Crystal & Space group & Case & Functional & Remark & Result \\
\hline
Ni$_{5}$InSn$_{2}$ & Cmmm, No. 65 & - & GAM & - & near-Fermi-level density of states (DOS, window half-width ≈ 0.4 eV) 0.610 states/eV per atom \\
La$_{2}$MnIr$_{3}$ & R$\bar{3}$m, No. 166 & Ag$_\text{Ir}$, sublattice concentration 1/12 & HSE06 & - & near-Fermi-level density of states (DOS, window half-width ≈ 0.4 eV) 0.495 states/eV per atom; spin polarisation in the vicinity of the Fermi level 0.70 %; total magnetic moment per cell 16.62 μB; largest atomic spin magnetic moment 4.195 μB \\
Lu$_{2}$NBi & P4/nmm, No. 129 & - & PBEsol & - & near-Fermi-level density of states (DOS, window half-width ≈ 0.4 eV) 0.131 states/eV per atom \\
TaAu$_{4}$ & C2/m, No. 12 & In$_\text{Au}$ (site 2 of 2), sublattice concentration 1/24 & r²SCAN+SOC & - & near-Fermi-level density of states (DOS, window half-width ≈ 0.4 eV) 0.582 states/eV per atom \\
Y$_{5}$Rh$_{2}$Pt & Fmmm, No. 69 & Y$_\text{i}$ (q = 0), 32-atom host supercell & HSE06 & - & near-Fermi-level density of states (DOS, window half-width ≈ 0.4 eV) 0.617 states/eV per atom \\
CuAl6 & C2/m & - & GAM & - & near-Fermi-level density of states (DOS, window half-width ≈ 0.4 eV) 0.361 states/eV per atom \\
MnCo$_{10}$Ni & Pmm2, No. 25 & - & PBEsol & doubtful & near-Fermi-level density of states (DOS, window half-width ≈ 0.4 eV) 1.137 states/eV per atom; spin polarisation in the vicinity of the Fermi level -22.95 %; largest atomic spin magnetic moment 1.661 μB \\
Nb$_{3}$Ni$_{2}$ & I4/mmm, No. 139 & Vac$_\text{Nb}$ (q = 0) (14-fold site), 25-atom host supercell & MVS & - & near-Fermi-level density of states (DOS, window half-width ≈ 0.4 eV) 0.906 states/eV per atom \\
LaY$_{2}$ScP$_{4}$ & P2/m, No. 10 & - & AM05 & - & near-Fermi-level density of states (DOS, window half-width ≈ 0.4 eV) 0.139 states/eV per atom \\
Ni$_{3}$C & R$\bar{3}$c, No. 167 & Al$_\text{Ni}$, 16.7% Al doping & OFR2 & - & near-Fermi-level density of states (DOS, window half-width ≈ 0.4 eV) 0.387 states/eV per atom \\
LaAu$_{4}$ & I4/mmm, No. 139 & - & optB88-vdW & - & near-Fermi-level density of states (DOS, window half-width ≈ 0.4 eV) 0.364 states/eV per atom \\
InAlPSb & P3m1, No. 156 & - & LDA & - & near-Fermi-level density of states (DOS, window half-width ≈ 0.4 eV) 0.131 states/eV per atom \\
Nb2RhAu2 & Immm & - & r²SCAN+D3(BJ) & - & near-Fermi-level density of states (DOS, window half-width ≈ 0.4 eV) 0.675 states/eV per atom \\
ZrCo3Si2 & P6/mmm & Sn substituting for Si, 1 in 12 & vdW-DF2 & - & near-Fermi-level density of states (DOS, window half-width ≈ 0.4 eV) 0.701 states/eV per atom \\
Au2Bi3 & P63/mmc & neutral H interstitial, 30-atom cell & HSE06 & - & near-Fermi-level density of states (DOS, window half-width ≈ 0.4 eV) 0.319 states/eV per atom \\
Sr$_{3}$YPd$_{4}$ & Cm, No. 8 & - & PBEsol & doubtful: it relaxed to a cell whose proportions differ from the given one's by over 8% & near-Fermi-level density of states (DOS, window half-width ≈ 0.4 eV) 0.414 states/eV per atom; enthalpy of mixing ΔH$_{mix}$ from the Cmcm end members YPd and SrPd 32.88 meV per atom \\